| compound | space group | functional | incompressibility [GPa] |
|---|---|---|---|
| tetragonal BaZn3Ga | No. 107 | PET-MAD-S 1.6 (machine-learned potential) | 46 |
| monoclinic Cr2Ag2SbS6 | No. 12 | SevenNet-l3i5 (machine-learned potential) | 46 |